Simulation summary

crystal  symmetry  functional  D_calc [g/cm³]  average distance from each atom to its closest neighbor [Å]  length of lattice vector a [Å]  Cu-site bond length averaged over the 7 nearest neighbours [Å]  experiment
AuCu  #198  r²SCAN  14.49  2.632  4.924  2.636  AuCu (tetra-auricupride, P4/mmm): density = 15.03 g/cm³